Calculated properties

Mn + Ag system (two neutral atoms in free space), projectile: Mn, target: Ag at rest, energy: lab frame, scattering: classical, potential: repulsive part, state: lowest found by scalar-relativistic r2SCAN (remark: not checked against measurements) → Sn at 151 eV 277 eV Å², Sn at 453 eV 508 eV Å², Sn at 1509 eV 937 eV Å², Sn at 4528 eV 1510 eV Å²